Simulation summary

AM05 predicts that a $\mathrm{V_{W}}^{×}$ center in cubic Cr$_2$W (Fd-3m) (24-atom cell, Cr-rich) (remark: doubtful: it includes the strain energy of another functional's geometry) has a formation energy of 4.13 eV.

r2SCAN+D3(BJ) predicts that a $\mathrm{V_{As}}^{×}$ center (site 1 of 2) in monoclinic BiLa$_4$As$_2$Se (P2/m) (32-atom cell, from the pure elements) has a formation energy of 4.60 eV.

MS0 predicts that a neutral Mg vacancy (site 2 of 2) in Sr2Mg2Sb3 (P-1) (28-atom cell, from the pure elements) (remark: doubtful: it includes the strain energy of another functional's geometry) has a formation energy of 2.41 eV.

DFT-r2SCAN gives a $\mathrm{V_{La}}^{×}$ center in cubic Os$_4$YLa (F-43m) (48-atom cell, from the pure elements) a formation energy of 3.32 eV.

MACE-MPA-0 (machine-learned potential) gives a $\mathrm{C_{i}}^{×}$ center in rhombohedral Y$_8$SbTe$_4$Se$_3$ (R-3m) (32-atom cell, from the pure elements) a formation energy of 1.50 eV.

DFT-HSE06 gives a $\mathrm{V_{As}}^{×}$ center in orthorhombic ordered In$_{0.5}$Ga$_{0.5}$As$_{0.5}$Sb$_{0.5}$ (P222$_1$) (32-atom cell, from the pure elements) (remark: doubtful: it includes the strain energy of another functional's geometry) a formation energy of 2.86 eV.

SevenNet-l3i5 (machine-learned potential) gives a neutral Sb-on-In antisite (site 4 of 4) in In4Ga3As6Sb (R3m) (42-atom cell, from the pure elements) a formation energy of 1.18 eV.

MACE-MPA-0 (machine-learned potential) gives a $\mathrm{O_{i}}^{×}$ center in trigonal Sc$_2$Se (P-3m1) (27-atom cell, from the pure elements) a formation energy of -5.35 eV.

DFT (LDA) predicts that a $\mathrm{W_{i}}^{×}$ center in trigonal ordered W$_{0.75}$Mo$_{0.25}$Se$_{0.5}$Te$_{1.5}$ (P3m1) (36-atom cell, from the pure elements) (remark: doubtful: it includes the strain energy of another functional's geometry) has a formation energy of 3.15 eV.

DFT-r2SCAN gives a neutral Ta vacancy (12-fold site) in Ta5Sb4 (I4/m) (27-atom cell, Sb-rich) a formation energy of 3.05 eV.

PET-OMat-S (machine-learned potential) gives a $\mathrm{Cu_{Ga}}^{×}$ center in monoclinic GaCd$_2$CuS$_4$ (Cm) (32-atom cell, from the pure elements) a formation energy of 1.47 eV.

N12 predicts that a $\mathrm{V_{Cu}}^{×}$ center in tetragonal Cu$_2$MgBa$_2$ (P4/mbm) (40-atom cell, from the pure elements) (remark: doubtful: it includes the strain energy of another functional's geometry) has a formation energy of -0.15 eV.

r2SCAN+D3(BJ)-ATM+SOC gives a $\mathrm{V_{As}}^{×}$ center (site 1 of 3) in rhombohedral ordered Ga$_{0.5}$Al$_{0.5}$P$_{0.125}$As$_{0.875}$ (R3) (32-atom cell, from the pure elements) (remark: doubtful: it includes the strain energy of another functional's geometry) a formation energy of 2.89 eV.

SOGGA gives a neutral Ga-on-Y antisite (site 1 of 2) in YGaO3 (C2/c) (40-atom cell, from the pure elements) (remark: doubtful: it includes the strain energy of another functional's geometry) a formation energy of 4.80 eV.

DFT-HSE06 predicts that a neutral Se vacancy (4-fold site) in K3BiAs6Se12 (P-3) (44-atom cell, from the pure elements) (remark: doubtful: it includes the strain energy of another functional's geometry) has a formation energy of 1.20 eV.

rVV10 gives a $\mathrm{Br_{i}}^{×}$ center in trigonal La$_2$GeBr$_2$ (P-3m1) (35-atom cell, from the pure elements) a formation energy of -0.92 eV.

TM gives a $\mathrm{Ti_{Pd}}^{×}$ center in tetragonal Al$_8$PdTi$_2$ (P4/mmm) (44-atom cell, from the pure elements) (remark: doubtful: it includes the strain energy of another functional's geometry) a formation energy of 2.60 eV.

DFT-PBEsol gives a $\mathrm{V_{I}}^{×}$ center (site 2 of 2) in orthorhombic InGeI$_3$ (Cmcm) (30-atom cell, from the pure elements) (remark: doubtful) a formation energy of 2.45 eV.

r2SCAN+SOC gives a neutral Pd vacancy (site 1 of 2) in Sc5Pd4Au (P4/mmm) (40-atom cell, from the pure elements) (remark: doubtful: it includes the strain energy of another functional's geometry) a formation energy of 2.20 eV.

r2SCAN+rVV10 gives a $\mathrm{V_{Ni}}^{×}$ center in tetragonal NiRh$_2$ScB (P4/mmm) (30-atom cell, from the pure elements) (remark: doubtful: it includes the strain energy of another functional's geometry) a formation energy of 1.00 eV.

DFT-HSE06 predicts that a $\mathrm{V_{O}}^{×}$ center (site 2 of 4) in monoclinic ordered CuIn$_{0.75}$Ga$_{0.25}$O$_2$ (P2/m) (32-atom cell, from the pure elements) (remark: doubtful: it includes the strain energy of another functional's geometry) has a formation energy of 4.09 eV.

PET-OMat-S+D3(BJ) (machine-learned potential) predicts that a $\mathrm{V_{Al}}^{×}$ center in orthorhombic AlGaS$_3$ (Pnma) (40-atom cell, from the pure elements) (remark: doubtful: the cell, or its vacuum, may be too small for this result) has a formation energy of 4.18 eV.

SOGGA predicts that a neutral Ni vacancy in Pt2NiCu5 (Pbam) (32-atom cell, from the pure elements) (remark: doubtful: it includes the strain energy of another functional's geometry) has a formation energy of 1.41 eV.

DFT-r2SCAN predicts that a $\mathrm{V_{Cu}}^{×}$ center (next to 8 Cu and 4 Pd) in orthorhombic Cu$_5$Pd$_4$ (Immm) (27-atom cell, Cu-rich) has a formation energy of 1.27 eV.